DFT results

Q: What does DFT-r2SCAN give for HfMoN2 [P-6m2] (at 8 GPa)?
A: The change in volume is -2.590 %.

Q: What does DFT-r2SCAN give for NaLi₂CrO₄ [I4̄2m] (at 7.5 GPa)?
A: The change in volume is -11.68 %.

Q: What does DFT-PBEsol give for NbCo₃ [I4/mmm] (at 1.5 GPa)?
A: The change in volume is -0.630 %.

Task: estimate the DFT-r2SCAN result for Pd₂CuSn [P4/mmm] (at 2 GPa).
Answer: change in volume -1.228 %

Task: estimate the DFT-r2SCAN result for ordered Cd₀.₃₇₅Hg₀.₁₂₅Zn₀.₅Se [R3m] (at 4.5 GPa).
Answer: change in volume -6.604 %

Q: What does DFT-r2SCAN give for BaAg₂CuF₈ [I4̄] (at 5 GPa)?
A: The change in volume is -6.278 %.

Task: estimate the DFT-PBEsol result for diiron silicide (Fe₂Si) [P6̄2m] (at 1.5 GPa).
Answer: change in volume -2.587 %

Q: What does DFT-PBEsol give for TiCr2AlC2 [P63/mmc] (at 5 GPa)?
A: The change in volume is -2.785 %.

Task: estimate the DFT-HSE06 result for LiRhSe₂ [P3̄m1] (at 16 GPa).
Answer: change in volume -16.45 %

Task: estimate the DFT-r2SCAN result for MgCo₂BiO₆ [R3] (at 8 GPa).
Answer: change in volume -3.946 %

Task: estimate the DFT-r2SCAN result for WMnFeGa [P4222] (at 15 GPa).
Answer: change in volume -5.155 %

Task: estimate the DFT-r2SCAN result for Zr₃NiLiCuAl₃ [P6̄2c] (at 3 GPa).
Answer: change in volume -2.428 %

Task: estimate the DFT-r2SCAN result for La4Ni3O8 [I4/mmm] (at 4 GPa).
Answer: change in volume -2.504 %

Task: estimate the HSE06+D3 result for ordered Mg₁.₅Zn₀.₅SnO₃ [P4mm] (at 6 GPa).
Answer: change in volume -16.88 %

Q: What does DFT-PBEsol give for MnNi₅Cu₂ [I4/mmm] (at 4 GPa)?
A: The change in volume is -2.001 %.

Task: estimate the r2SCAN+D3(BJ) result for NbW₃S₃Se₅ [P3m1] (at 3 GPa).
Answer: change in volume -5.048 %

Q: What does DFT-PBEsol give for Gd2MoO6 [I-42m] (at 8 GPa)?
A: The change in volume is -5.449 %.

Q: What does DFT-r2SCAN give for SrAuAl₂Ge [I4mm] (at 0.5 GPa)?
A: The change in volume is -0.645 %.

Q: What does DFT-r2SCAN give for Ti₂TaCu₆ [P6/mmm] (at 3 GPa)?
A: The change in volume is -1.760 %.

Task: estimate the DFT-HSE06 result for sodium hexafluoroaluminate (Na₃AlF₆) [I4/mmm] (at 10 GPa).
Answer: change in volume -15.48 %

Q: What does DFT-r2SCAN give for TaRu [P4/mmm] (at 12 GPa)?
A: The change in volume is -4.005 %.

Q: What does r2SCAN+D3(BJ) give for C₃₂H₁₆O₆ [P2₁/c] (at 2 GPa) (remark: doubtful: two programs disagree under rVV10)?
A: The change in volume is -10.22 %.

Q: What does DFT-HSE06 give for CsAuSe2 [P4/mbm] (at 2 GPa)?
A: The change in volume is -8.521 %.

Q: What does HSE06+D3 give for Zr3TiS8 [R-3m] (at 4 GPa)?
A: The change in volume is -10.27 %.

Task: estimate the DFT-r2SCAN result for Ni₂Cu₄Al₉ [P3̄m1] (at 15 GPa).
Answer: change in volume -9.151 %

Task: estimate the DFT-r2SCAN result for Sc₅PSe₄ [I4/m] (at 2 GPa).
Answer: change in volume -2.218 %

Task: estimate the DFT-r2SCAN result for In₅N₃As₂ [I4/mmm] (at 6 GPa).
Answer: change in volume -6.170 %

Task: estimate the DFT-r2SCAN result for TaMo₃Ru₁₀Co₂ [I4/mmm] (at 5 GPa).
Answer: change in volume -1.563 %

Task: estimate the DFT-r2SCAN result for CrPd3 [I4/mmm] (at 7.5 GPa).
Answer: change in volume -4.027 %

Q: What does DFT-r2SCAN give for ScCr4C4 [I4/m] (at 6 GPa)?
A: The change in volume is -2.594 %.

Task: estimate the DFT-r2SCAN result for HfZr6N7 [R-3m] (at 6 GPa).
Answer: change in volume -2.136 %

Q: What does DFT-r2SCAN give for Hf₆NO [R3̄] (at 1.5 GPa)?
A: The change in volume is -0.922 %.